Q: What does DFT (r2SCAN) give for the (20-21) surface of CrOs3 (P63/mmc)?
A: The surface energy is 3.27 J/m^2.

Q: What does DFT (r2SCAN) give for the (023) surface of Nb4BeC2 (Cmcm)?
A: The surface energy is 2.69 J/m^2.

Task: estimate the DFT (r2SCAN) result for the (110) surface of YNi6Zn6 (Immm) (NM calculation).
Answer: surface energy 1.65 J/m^2

Task: estimate the DFT (r2SCAN) result for the (20-3) surface of AsSe2 (C2).
Answer: surface energy 0.35 J/m^2

Task: estimate the DFT (r2SCAN) result for the (100) surface of Gd2S3-type Sc2O3 (Pnma).
Answer: surface energy 0.80 J/m^2

Q: What does r2SCAN+rVV10 give for the (10-14) surface of RbBiS2 (R-3m)?
A: The surface energy is 0.32 J/m^2.

Task: estimate the DFT (r2SCAN) result for the (20-21) surface of Al5C3N (P63mc) (remark: may be polar).
Answer: surface energy 1.87 J/m^2

Task: estimate the DFT (r2SCAN) result for the (30-31) surface of LaAg2Al3 (P6/mmm).
Answer: surface energy 1.18 J/m^2

Task: estimate the r2SCAN+rVV10 result for the (20-1) surface of Ga2AlPSe3 (Cm).
Answer: surface energy 0.72 J/m^2

Task: estimate the DFT (r2SCAN) result for the (112) surface of Magnéli phase V4O7.
Answer: surface energy 0.99 J/m^2

Q: What does DFT (r2SCAN) give for the (001) surface of TiFeNi14 (P4/mmm)?
A: The surface energy is 2.50 J/m^2.

Task: estimate the DFT (r2SCAN) result for the (301) surface of Hf2Ni (I4/mcm) (NM calculation).
Answer: surface energy 2.20 J/m^2

Task: estimate the r2SCAN+rVV10 result for the (130) surface of LiSnSe2 (Cm).
Answer: surface energy 0.47 J/m^2

Q: What does DFT (r2SCAN) give for the (001) surface of Cu2SnSe2S (Cc)?
A: The surface energy is 0.30 J/m^2.

Task: estimate the DFT (r2SCAN) result for the (150) surface of PmCu (Cmcm).
Answer: surface energy 1.06 J/m^2

Q: What does DFT (r2SCAN) give for the (100) surface of Ni2GeO4 (Fd-3m) (remark: may be polar)?
A: The surface energy is 1.51 J/m^2.